DFT results

## Sr-Pt-In compound SrPt3In2 [No. 191], with the lattice vectors of SrPt3Al2
HSE results
remark: doubtful
near-Fermi-level density of states (DOS, window half-width ≈ 0.2 eV): 0.266 states/eV per atom

## Au-Sn compound AuSn [No. 191], with the lattice vectors of CuSn
DFT-LDA results
remark: doubtful
near-Fermi-level density of states (DOS, window half-width ≈ 0.2 eV): 0.359 states/eV per atom

## copper germanide (Cu5Ge) [No. 155]
mBEEF results
near-Fermi-level density of states (DOS, window half-width ≈ 0.2 eV): 0.277 states/eV per atom

## Al5N4As [Imm2]
HSE results
near-Fermi-level density of states (DOS, window half-width ≈ 0.2 eV): 0.081 states/eV per atom